First-principles data

## a free-standing (001) film of 6 cation layers cut from polar orthorhombic (Pca21) Hf0.5Zr0.5O2, polar axis c, Hf and Zr in alternate planes, with 2 × (O added as a peroxide) on each face per 26 Å² cell, faces named by its polarization as cut
HSE06 on r²SCAN+rVV10 geometries results
remark: not checked against measurements; the film left that phase as it relaxed, and what it became depends on the search; rough, as the bare film leaves this phase
E$_{ads}$ per O bound as peroxide (vs. bare film + O$_2$, negative if favorable): 0.448 eV

## Pca2_1 ZrO$_2$ (101) slab in vacuum (8 cation layers), polar c axis, 1 O replaced by N on the positive surface and as many H⁺ adsorbed on the negative surface per 37 Å² cell
LDA on r²SCAN+rVV10 geometries results
remark: not checked against measurements; the bare film is only metastable
energy change ΔE on adding charges to the faces of the bare film by uptake of NH$_3$ and loss of H$_2$O (per pair, negative when favoured): -0.186 eV